DFT results

Cs2BaPb2Te4 (cesium barium lead telluride) (space group C2/m)
functional: AM05
calculated E_gap: 0.87 eV

ZrNbW intermetallic (space group Imma)
functional: rev-vdW-DF2
calculated E_gap: 0.00 eV

Ni3In2Te2 (nickel indium telluride) (space group C2/m)
functional: HSE
calculated E_gap: 0.00 eV

Au8In2SnPbSb4 (space group Cmmm)
functional: OFR2
calculated E_gap: 0.00 eV

Ta6TiV3Ag2 intermetallic (space group I4mm)
functional: r²SCAN
calculated E_gap: 0.00 eV

Ta7W intermetallic (space group Cmmm), uniaxial [100] strain of -2%
functional: r²SCAN
calculated E_gap: 0.00 eV

TaMnSe5 (tantalum manganese selenide) (space group P2_1/m), under uniaxial strain of +1.5% in the [010] direction, other dimensions fixed
functional: HSE12s
remark: not the ground state
calculated E_gap: 0.00 eV

La2YIn3S6 (lanthanum yttrium indium sulfide) (space group C2/m), +1.5% (010) biaxial strain
functional: HSE12
calculated E_gap: 2.24 eV